Q: What does DFT (r2SCAN) give for PdRuFe2 (space group Fm-3m, no. 225)?
A: The crystal density is 9.85 g/cc, the energy relative to competing phases is 37 meV/atom, the cohesive energy per atom is 4.96 eV atom⁻¹ and the density of states at the Fermi level is 0.41 per eV per atom.

Q: What does r2SCAN+rVV10 give for Hf3P4 (space group P4/nmm, no. 129)?
A: The crystal density is 9.05 g/cc, the energy relative to competing phases is 70 meV/atom, the cohesive energy per atom is 6.10 eV atom⁻¹ and the density of states at the Fermi level is 0.31 per eV per atom.

Task: estimate the DFT (r2SCAN) result for CaMg15Si8 (space group F-43m).
Answer: crystal density 2.00 g/cc and cohesive energy per atom 2.92 eV atom⁻¹

Q: What does DFT (r2SCAN) give for Mo3GaO6 (space group C2/m, no. 12)?
A: The crystal density is 6.36 g/cc, the energy relative to competing phases is 183 meV/atom, the cohesive energy per atom is 5.45 eV atom⁻¹ and the density of states at the Fermi level is 0.04 per eV per atom.

Task: estimate the r2SCAN+rVV10 result for InPd3As3 (space group Pca2_1, no. 29).
Answer: crystal density 8.80 g/cc, energy relative to competing phases 80 meV/atom, cohesive energy per atom 3.96 eV atom⁻¹ and density of states at the Fermi level 0.30 per eV per atom

Task: estimate the DFT (r2SCAN) result for Mg19SbCN9S2 (space group P6_3/mmc, no. 194).
Answer: crystal density 2.87 g/cc, energy relative to competing phases 43 meV/atom and cohesive energy per atom 3.73 eV atom⁻¹

Task: estimate the DFT (r2SCAN) result for AlGaTh (space group P-6m2, no. 187).
Answer: crystal density 8.02 g/cc, energy relative to competing phases -16 meV/atom, cohesive energy per atom 4.77 eV atom⁻¹ and density of states at the Fermi level 0.18 per eV per atom

Task: estimate the DFT (r2SCAN) result for In4CaNa15O9F11 (space group Pm, no. 6).
Answer: crystal density 4.03 g/cc

Q: What does DFT (r2SCAN) give for Pd2CoZr (space group P4/mmm, no. 123)?
A: The crystal density is 9.99 g/cc, the energy relative to competing phases is 145 meV/atom, the cohesive energy per atom is 5.15 eV atom⁻¹ and the density of states at the Fermi level is 0.42 per eV per atom.

Q: What does DFT (r2SCAN) give for Cs5InTe3 (space group P1)?
A: The crystal density is 4.06 g/cc, the energy relative to competing phases is 70 meV/atom and the cohesive energy per atom is 2.46 eV atom⁻¹.

Task: estimate the DFT (r2SCAN) result for Ti3Fe4Ge (space group Im-3m).
Answer: crystal density 7.46 g/cc, energy relative to competing phases 141 meV/atom, cohesive energy per atom 4.80 eV atom⁻¹ and density of states at the Fermi level 0.08 per eV per atom

Q: What does DFT (r2SCAN) give for Cu3O4 (space group P-1)?
A: The crystal density is 5.28 g/cc, the energy relative to competing phases is 69 meV/atom, the cohesive energy per atom is 3.89 eV atom⁻¹ and the density of states at the Fermi level is 0.21 per eV per atom.

Task: estimate the r2SCAN+U result for NiY2SiO6 (space group P2_1/c, no. 14).
Answer: crystal density 5.78 g/cc and energy relative to competing phases 75 meV/atom

Q: What does DFT (r2SCAN) give for ZrPdO3 (space group P4/mmm, no. 123)?
A: The crystal density is 5.54 g/cc, the energy relative to competing phases is 270 meV/atom, the cohesive energy per atom is 5.87 eV atom⁻¹ and the density of states at the Fermi level is 0.07 per eV per atom.

Q: What does DFT (r2SCAN) give for Yb2LaN3 (space group P-3m1, no. 164)?
A: The crystal density is 9.61 g/cc, the energy relative to competing phases is 72 meV/atom, the cohesive energy per atom is 5.21 eV atom⁻¹ and the density of states at the Fermi level is 0.20 per eV per atom.

Q: What does DFT (r2SCAN) give for Sc2BaSe4 (space group P2/m, no. 10)?
A: The crystal density is 4.43 g/cc, the energy relative to competing phases is 44 meV/atom and the cohesive energy per atom is 4.97 eV atom⁻¹.